Simulation summary

| Crystal | Symmetry | Functional | E$_f$ [eV/atom] |
|---|---|---|---|
| MgCuInTe3 | Cm | HSE06 | -0.61 |